With HSE06, we obtain for CuAuAl2Se4 [I-4] (remark: doubtful: the cell and its end members may not have kept one structure) a mixing energy relative to CuAlSe2 and AuAlSe2 in the I-42d structure of 1.168 meV per atom.